Simulation summary

La$_2$Rh$_4$Zn$_3$ (Cmce)
functional: r²SCAN
shear modulus: 37 GPa
Young's modulus: 102 GPa

Hf$_2$TiO$_6$ (P4$_2$/mnm), compare: mixture
functional: LDA
volume in LDA: 11.44 Å³ per atom
formation energy in LDA: -3.638 eV per atom

LuCuO$_2$ (R$\bar{3}$m)
functional: r²SCAN
shear modulus: 40 GPa
Young's modulus: 110 GPa

HoPt$_3$ (Pm$\bar{3}$m)
functional: r2SCAN with the coupling to phonons
Sommerfeld coefficient γ in r2SCAN: 9.03 mJ/(mol K²)

Pb$_2$Se$_3$(01$\bar{1}$3) surface (P$\bar{3}$m1)
functional: r2SCAN+rVV10
work function: 5.04 eV

2H-silicon carbide (P6$_3$mc)
functional: HSE
computed band gap: 3.16 eV
experiment: band gap = 3.3 eV (2H, indirect)

Ta$_3$C$_2$ (P$\bar{3}$m1)
functional: r²SCAN
formation energy: -0.69 eV per atom

Cs2WO4 (Pnma), (100) surface
functional: r2SCAN+rVV10
surface energy: 0.37 J/m²